DFT results

formula	method	remark	reaction energy for separately adsorbed reactants and products [eV]
reaction Ru(CH3)(Cp)* → Ru(Cp)* + CH3* on Ru(0001)	RPBE//rev-vdW-DF2	this method puts whole depositions too far uphill	-0.91